BeCd2Te3 in Cmc21, on the lattice of BeHg2Te3 / r2SCAN / 50th-percentile optical transition energy 4.767 eV
Sr2Ca2Bi2Se in I4/mmm, at 4 GPa / PBEsol / 50th-percentile optical transition energy 2.614 eV
Mg4ZnHgAs4 in P3m1, -4.5% uniaxial strain along [0001] / TPSS / 50th-percentile optical transition energy 2.953 eV / E(ε) − E(0) 12.44 meV/atom / σ (uniaxial, tension positive) -3.861 GPa
scheelite-type LuVO4 / PBEsol / 50th-percentile optical transition energy 6.589 eV
In3Al2P3Sb2 in Imm2 / r2SCAN+D3(BJ) / 50th-percentile optical transition energy 4.152 eV
HfSi3C4 in Amm2, Pm order / HSE06 / 50th-percentile optical transition energy 6.921 eV / relative energy E_rel (reference: Amm2 ordering) -0.001 meV/atom
Li9NSe3 in Pm-3m, on the lattice of Li9NS3 / HLE16 / 50th-percentile optical transition energy 7.534 eV
LiCu3ZrTe4 in P-43m, +3.6% shear strain between [001] and [110] / r2SCAN-L / 50th-percentile optical transition energy 3.960 eV